## initially adsorbate-free p(2×2) buckled-dimer Si0.5Ge0.5(100), bearing 3.3 adsorbed H atoms per nm², 1.23 nm^2 surface supercell
r²SCAN+rVV10 results
remark: from a provisional projection; one random arrangement of the alloy
bond-averaged H-Ge ICOHP for added H atoms with Ge coordination number 1: -6.06 eV
ICOBI bond index of the H–Ge bonds, averaged over added H with Ge coordination number 1: 0.93